Formula, Space group, System, Method, Half the trace of the surface stress tensor (tensile positive) [N/m]
orthorhombic TlAgSe, "Pnma, No. 62", "(001) face, terminated by Tl over Se", r²SCAN, 0.3
monoclinic BaIn2As2, "P2/m, No. 10", "(10-1) face, terminated by In over In and In", r²SCAN+rVV10, 0.2
monoclinic CoNi3Si4, "P21/m, No. 11", "(100) face, terminated by half a plane of Ni over Si", r²SCAN, 2.0
Mn3Pt, I4/mmm, "(112) surface, ending in Mn3Pt over Mn3Pt", r²SCAN, 1.2
tetragonal Cr3Al4, "I4/mmm, No. 139", "(101) face, terminated by Al over Cr and Al", r²SCAN, 1.4
cubic ZrCu4Ag, "F-43m, No. 216", "(100) face, terminated by half a plane of Ag over 2 Cu", r²SCAN, 1.7
W2N, P63/mmc, "(10-11) surface, ending in N over W", r²SCAN, 4.8
monoclinic HgCd5O6, "C2/m, No. 12", "(131) face, terminated by HgCd5O6 over HgCd5O6", r²SCAN, 2.4
B27 YCu, -, "(102) face, terminated by 2 Cu over Y", r²SCAN, 1.0
BaSi, Cmcm, "(001) surface, ending in half a plane of BaSi over BaSi", r²SCAN, 0.6
monoclinic InGa3N4, "Cm, No. 8", "(010) face, terminated by InGa3N4 over InGa3N4", r²SCAN, -0.3
tetragonal dimanganese arsenide, "P4/nmm, No. 129", "(100) face, terminated by Mn2As over Mn2As", r²SCAN, 1.3
VRh, Cmmm, "(100) surface, ending in half a plane of Rh over V", r²SCAN, 1.7
tetragonal YNb2Al4, "I4/mmm, No. 139", "(101) face, terminated by half a plane of Y over Nb", r²SCAN, 1.0
Pr2Ni2Cd, P4/mbm, "(100) surface, ending in half a plane of Cd over Ni", r²SCAN, 0.7
cubic MgWRu2, "Fm-3m, No. 225", "(110) face, terminated by MgWRu2 over MgWRu2", r²SCAN, 3.1
monoclinic iron digermanide, "C2/m, No. 12", "(10-1) face, terminated by Ge over Ge and Fe", r²SCAN, -0.1
hexagonal BaAgSb, "P63/mmc, No. 194", "(10-11) face, terminated by half a plane of Ba over Ag", r²SCAN+rVV10, 0.0
monoclinic antimony sulfide, "C2/m, No. 12", "(20-1) face, terminated by Sb over Sb and S", r²SCAN+rVV10, 0.2
monoclinic Y3PTe2, "C2/m, No. 12", "(131) face, terminated by Y over YPTe2", r²SCAN+rVV10, 1.4
tetragonal YCuAs2, "P4/nmm, No. 129", "(001) face, terminated by half a plane of As over Y", r²SCAN, -0.1
monoclinic PdGeSeS2, "C2/m, No. 12", "(100) face, terminated by S over S and Pd", r²SCAN+rVV10, 0.0
tetragonal Sr2Ca2SbAsO, "I4mm, No. 107", "(100) face, terminated by Sr2Ca2SbAsO over Sr2Ca2SbAsO", r²SCAN+rVV10, 0.3
Pd5SnSi, P4/mmm, "(100) surface, ending in half a plane of Pd2Sn over Pd3Si", r²SCAN, 1.3